Relaxed structures from a DFT study of the reaction CH3CCH* → CH3CC* + H* on Al/Ni-terminated NiAl(110) precovered with 5.3 Al(CH3) per nm²

They can include metastable forms and reference structures, such as a clean host or a free molecule. Learned potentials proposed many of the starting structures, and made any amorphous part.

A slab (Al37C5H15Ni32), relaxed in rev-vdW-DF2 with the first 32 atoms held:
89
Lattice="9.9787 0 0 -3.3262 9.408 0 0 0 25" pbc="T T F"
Ni 0 0 6
Al 2.495 0 6
Ni 4.989 0 6
Al 7.484 0 6
Al -0.832 2.352 6
Ni 1.663 2.352 6
Al 4.158 2.352 6
Ni 6.652 2.352 6
Ni -1.663 4.704 6
Al 0.832 4.704 6
Ni 3.326 4.704 6
Al 5.821 4.704 6
Al -2.495 7.056 6
Ni 0 7.056 6
Al 2.495 7.056 6
Ni 4.989 7.056 6
Al 0.832 1.176 8.037
Ni 3.326 1.176 8.037
Al 5.821 1.176 8.037
Ni 8.316 1.176 8.037
Ni 0 3.528 8.037
Al 2.495 3.528 8.037
Ni 4.989 3.528 8.037
Al 7.484 3.528 8.037
Al -0.832 5.88 8.037
Ni 1.663 5.88 8.037
Al 4.158 5.88 8.037
Ni 6.653 5.88 8.037
Ni -1.663 8.232 8.037
Al 0.832 8.232 8.037
Ni 3.326 8.232 8.037
Al 5.821 8.232 8.037
Ni 1.646 2.368 10.05
Al 4.156 2.353 10.038
Ni 3.305 4.714 10.049
Al 5.825 4.709 10.037
Al -2.495 7.056 10.03
Ni 4.987 7.083 10.048
Al -0.835 9.403 10.036
Ni 6.626 9.402 10.048
Al 7.47 0.01 10.105
Al -0.83 2.353 10.108
Ni 6.682 2.357 10.054
Ni -1.654 4.694 10.061
Al 0.837 4.7 10.106
Ni 0.012 7.051 10.061
Al 2.494 7.055 10.108
Ni 1.669 9.379 10.054
Ni 3.319 1.173 11.955
Ni 4.989 3.535 11.955
Al -0.826 5.876 12.049
Ni 6.663 5.91 12.016
Ni -1.687 8.213 12.014
Al 0.886 1.116 12.067
Al 5.739 1.234 12.073
Al 4.233 5.848 12.065
Al 5.776 8.264 12.118
Ni 8.27 1.226 12.214
Ni 0.036 3.482 12.213
Al 2.544 3.493 12.174
Al 7.449 3.578 12.176
Ni 1.719 5.862 12.213
Al 0.773 8.249 12.176
Ni 3.264 8.258 12.213
Al -2.462 7.037 13.931
Al 7.256 0.161 14.065
Al -0.617 2.188 14.072
Al 0.638 4.842 14.06
Al 2.725 6.906 14.072
C -0.12 1.789 15.947
C 3.276 6.565 15.943
C 7.364 7.153 15.888
C 6.772 0.499 15.957
C 0.318 5.074 16.004
H 5.753 0.129 16.148
H -0.156 0.704 16.126
H 0.913 2.125 16.132
H 3.307 5.479 16.123
H 4.288 6.962 16.117
H 6.778 1.583 16.151
H 6.493 7.769 16.163
H -0.671 4.685 16.287
H 0.353 6.138 16.282
H 7.227 6.16 16.344
H -1.723 7.618 16.335
H 1.07 4.546 16.609
H 7.447 0.021 16.682
H -0.772 2.273 16.688
H 2.606 7.014 16.689
